DFT results

Task: estimate the DD-PBE0 on HSE06 geometries result for C on O's site next to N on O's site in monoclinic HfO2 (P21/c) (charge 0, spin 1/2, on the O site with 4 Hf at a mean 2.20 Å and the O site with 3 Hf at a mean 2.08 Å, about C1 symmetry, nucleus: Hf with 5 O at 2.02 to 2.40 Å, 1 N at 2.09 Å and 1 C at 2.17 Å, 2.17 Å from the atom with the most spin) (remark: this charge is never the stable one; the isotropic part lacks core polarization).
Answer: ¹⁷⁷Hf isotropic hyperfine parameter a_iso -11.2 MHz and b(¹⁷⁷Hf) in A∥ = a + 2b 0.36 MHz